Computed values

## bare W(110), reaction MoCl5 → MoCl5* (between the inhibitors) at a full inhibitor layer of CF3C2H4SH (bound by CF3C2H4SH → C3H4SF3* + ½ H2; 6.1 per nm²), less one molecule per cell,, 1.48 nm² cell
rev-vdW-DF2//r2SCAN+rVV10 results
remark: not checked against measurements; the inhibitors move aside, over an unknown barrier; the reference layer relaxed to a lower form
reaction energy from the separated reactants to the adsorbed products: -2.57 eV

## a-SiO<sub>2</sub> in the dried state (surface concentration of free OH: 1.4/nm²) with Si sites that are strained and exposed, reaction C6H6N* + H2 → aniline + H* at a full inhibitor layer of aniline (bound by aniline → C6H6N* + H*; 1.4 per nm²), 1.45 nm² cell
r2SCAN+rVV10 results
remark: one patch of a glass that a learned potential made; the slab has a lower form
QTAIM charge of the reacting Si atom at the transition state: 3.28 e
QTAIM charge of the reacting N atom at the transition state: -1.44 e

## pristine Rh(111), MoO2Cl2 adsorbed on a full inhibitor layer of aniline (bound by aniline → C6H6N* + ½ H2; 3.0 per nm²), less one molecule per cell,, 0.99 nm² cell
transition-state theory on r2SCAN+rVV10 results
remark: not checked against measurements; r2SCAN+rVV10's magnetism here may be an artefact; with estimated vibrations
activation energy of non-dissociative desorption at 400 °C (Arrhenius): 2.64 eV
log10(ν<sub>des</sub> / s⁻¹) for desorption of the intact molecule at 400 °C: 17.1
log10(k<sub>des</sub>/s⁻¹) for molecular desorption at 250 °C: -8.4
log10(k<sub>des</sub>/s⁻¹) for molecular desorption at 400 °C: -2.7
log10(k<sub>des</sub>/s⁻¹) for molecular desorption at 550 °C: 0.9

## bare Ru(0001), reaction Ru(EtCp)2 → C14H17Ru* + H* (by C-H scission; Ru(EtCp)2 = bis(ethylcyclopentadienyl)ruthenium) at a full inhibitor layer of (dimethylamino)dimethyl(3,3,3-trifluoropropyl)silane (bound by SiMe2(C2H4CF3)(NMe2) → SiC7H15NF3* + ½ H2; 1.9 per nm²), 1.57 nm² cell, gas at 10 Pa
transition-state theory on r2SCAN+rVV10 results
remark: not checked against measurements; an unconfirmed saddle; may include the layer's own decomposition; other bonds change too; the inhibitors move aside, over an unknown barrier; the true top may be higher; with estimated vibrations
lg of the reactive collision probability at the surface at 250 °C: 0.0

## bare a-Al<sub>2</sub>O<sub>3</sub>, reaction Mo(PhEt)2 → Mo(PhEt)* + PhEt (Mo(PhEt)2 = bis(ethylbenzene)molybdenum), 1.11 nm² cell
HSE06-D3(BJ)//r2SCAN+rVV10 results
remark: r2SCAN+rVV10 missed its lab check on barriers; a lower path may exist; crowded by its periodic images; from a constrained structure, not a true saddle; includes a rearrangement of the surface; one patch of a glass that a learned potential made
reaction barrier from the adsorbed state: 1.23 eV

## Si0.5Ge0.5(100), with OH on each dimer's Si and H on its Ge, on alternate sides of the row versus amorphous SiO2 with 4.1 OH per nm², initial uptake of HfCl4 with no inhibitor, precursor at 10 Pa
transition-state theory on ωB97M-V//r2SCAN+rVV10 (no better than guessing on published processes) results
remark: r2SCAN+rVV10 missed its lab check on sticking probabilities; first steps on ideal surfaces, not a film's selectivity; one patch of a glass that a learned potential made; the slab has a lower form; this approach missed its lab check on selectivity
base-10 logarithm of the ratio of the uptake rate on hydroxylated SiGe to that on SiO<sub>2</sub> at 150 °C: 0.0
base-10 logarithm of the ratio of the uptake rate on hydroxylated SiGe to that on SiO<sub>2</sub> at 250 °C: -0.2
base-10 logarithm of the ratio of the uptake rate on hydroxylated SiGe to that on SiO<sub>2</sub> at 350 °C: -0.6

## pristine Cu(111), reaction Hf(NMe2)4 → C8H23HfN4* + H* (by C-H scission; Hf(NMe2)4 = tetrakis(dimethylamido)hafnium) at a full inhibitor layer of butyltrihydroxysilane (bound by Si(nBu)(OH)3 → SiC4H11O3* + ½ H2; 5.4 per nm²), 1.48 nm² cell
rev-vdW-DF2//r2SCAN+rVV10 results
remark: not checked against measurements; a surface atom is drawn up, over an unknown barrier; from a constrained structure, not a true saddle; the reference layer relaxed to a lower form
E<sub>TS</sub> relative to the separated reactants: 2.70 eV
reaction barrier from the adsorbed state: 3.16 eV

## F-terminated amorphous HfO<sub>2</sub> (6.7 F nm⁻²), reaction F* + HfCl4 → Cl* + HfFCl3, 1.19 nm² cell, gas at 10 Pa
transition-state theory on r2SCAN+rVV10 results
remark: this method missed its lab check on sticking probabilities; includes a rearrangement of the surface; one patch of a glass that a learned potential made; the saddle may be that of another motion; the slab has a lower form
Arrhenius activation energy of the surface reaction starting from the adsorbed state at 250 °C: 0.82 eV
log₁₀ of the Arrhenius prefactor for the surface reaction starting from the adsorbed state, in s⁻¹, at 250 °C: 12.8
log10 of the first-order rate constant for reaction of the adsorbed species, in s⁻¹, at 250 °C: 4.9
log10 of the forward rate per site in s⁻¹ at 250 °C, ignoring the reverse reaction: 4.0

## clean TiN (100) facet, reaction Co(CO)3(NO) → O* + C3CoNO3*, 1.16 nm² cell
rev-vdW-DF2//r2SCAN+rVV10 results
remark: r2SCAN+rVV10 missed its lab check on barriers; its electronic state is in doubt; other bonds change too
E<sub>TS</sub> relative to the separated reactants: -1.24 eV

## amorphous WO3 with 4.1 OH per nm² (a model of tungsten's native oxide), reaction O-H* + MoO2Cl2 → O-MoO2Cl* + HCl at a full inhibitor layer of butylphosphonic acid (bound by BuPO3H2 + OH* → PC4H10O3* + H2O; 1.4 per nm²), 1.46 nm² cell
r2SCAN+rVV10 results
remark: an unconfirmed saddle; one patch of a glass that a learned potential made
d<sub>TS</sub>(H–Cl), reacting atoms: 1.35 Å
d<sub>TS</sub>(Mo–O), reacting atoms: 1.79 Å
d<sub>TS</sub>(O–H), reacting atoms: 1.52 Å
d<sub>TS</sub>(Mo–Cl), reacting atoms: 3.26 Å

## GaN(0001) with θ(OH) = 0.75 and θ(H<sub>2</sub>O) = 0.25 per top-layer Ga atom, inhibitor layer of butanethiol (bound by BuSH + OH* → C4H9S* + H2O), 1.05 nm² cell
r2SCAN+rVV10 results
remark: this method missed its lab check on layers' densities and losses; another form might fill its gaps; the slab has a lower form; this layer may not form
saturation coverage, until sites run out or further molecules gain over 0.6 eV less than the first: 2.9 molecules per nm²

## amorphous MoO3 with 4.1 OH per nm² (a model of molybdenum's native oxide), carrying the product of Ru(cymene)(chd) → Ru(cymene)* + chd, H2 adsorbed, 1.46 nm² cell
r2SCAN+rVV10 results
remark: not checked against measurements; includes a rearrangement of the surface; one patch of a glass that a learned potential made; the precursor's own reaction is doubtful
energy of molecular adsorption, with negative values meaning bound: -0.20 eV